Simulation summary

We ran SG4 on the (001) face of monoclinic Cs2MoO2S2 (C2/c) (slab thickness = 13.1 Å) and found that its electron affinity is 2.84 eV.

We ran r2SCAN+D3(BJ) on the (010) face of monoclinic ScAgF4 (P21/c) (slab thickness = 12.9 Å) and found that its electron affinity is 3.87 eV.

When a sheet of NaSnBr3 (Cmc21) (1 layer) is calculated with r2SCAN+rVV10, the electron affinity is 3.82 eV.

We ran rev-vdW-DF2 on a (001) film of GaBr2 (about 10 Å thick) and found that its electron affinity is 3.96 eV.

When the (001) face of orthorhombic barium triselenide (Cmcm) (slab thickness = 14.6 Å) is calculated with LDA, the electron affinity is 4.12 eV.

We ran r2SCAN on the (010) surface of LaCrS3 (Pnma) (5.7 Å film) and found that its electron affinity is 4.78 eV.

When the (010) surface of Li2Ba2ZrS5 (C2/m) (6.0 Å film) is calculated with optB88-vdW, the electron affinity is 4.15 eV.

When the (11-20) face of trigonal RbPbTlBr6 (P312) (slab thickness = 11.3 Å) is calculated with PBEsol+D3(BJ), the electron affinity is 4.99 eV.

When the (11-20) face of rhombohedral K3LaBr6 (R-3) (slab thickness = 4.1 Å) is calculated with HSE06, the electron affinity is 3.05 eV.

We ran r2SCAN on the (010) face of monoclinic Cu2ZnSiSSe3 (Cm) (slab thickness = 7.7 Å) and found that its electron affinity is 3.91 eV.

When a sheet of Hf3Ti2Se10 (C2/m) (1 layer) is calculated with r2SCAN+D3(BJ), the electron affinity is 5.38 eV.

When the (101) surface of K2MnCl4Br2 (I4/mmm) (11.3 Å film) is calculated with PBEsol, the electron affinity is 5.34 eV.

When the (100) face of tetragonal MgZn4Se5 (I-4) (slab thickness = 4.5 Å) is calculated with LDA, the electron affinity is 3.94 eV.

When a 2D sheet of rhombohedral SbSeCl (R-3m) (5 layers thick) is calculated with HSE12+SOC (remark: doubtful), the electron affinity is 5.29 eV.

We ran r2SCAN+rVV10 on the (100) surface of RbSb (P212121) (10.8 Å film) and found that its electron affinity is 2.99 eV.

When the (11-20) face of trigonal strontium metatantalate (P-31m) (slab thickness = 5.3 Å) is calculated with PBEsol, the electron affinity is 2.33 eV.

We ran r2SCAN on the (110) face of tetragonal calcium silicon nitride (I-42d) (slab thickness = 3.7 Å) and found that its electron affinity is 1.79 eV.

We ran vdW-DF on the (100) face of orthorhombic potassium difluoroiodate (Pca21) (slab thickness = 12.4 Å) and found that its electron affinity is 1.75 eV.

When the (100) face of tetragonal K2CdGeSe4 (I-42m) (slab thickness = 11.9 Å) is calculated with r2SCAN+D3(BJ), the electron affinity is 3.57 eV.

We ran HSE06 on the (11-20) face of rhombohedral BaSrTe2 (R3m) (slab thickness = 4.7 Å) and found that its electron affinity is 2.15 eV.

When the (11-20) face of hexagonal sodium diselenide (P63/mmc) (slab thickness = 4.7 Å) is calculated with r2SCAN, the electron affinity is 2.69 eV.

We ran r2SCAN on a slab cut parallel to the (100) plane of Y2Ge3N4O3 (ca. 8 Å thick, in the ordered crystal's own setting) and found that its electron affinity is 3.65 eV.

When a neutral vacancy on the Se sublattice (site 1 of 4) in a sheet of Sn3GeS4Se4 (36-site supercell) is calculated with PBEsol (remark: doubtful), the electron affinity is 5.17 eV.

We ran LDA on the (100) face of tetragonal uranium diarsenide (P4/nmm) (slab thickness = 3.9 Å) and found that its electron affinity is 5.14 eV.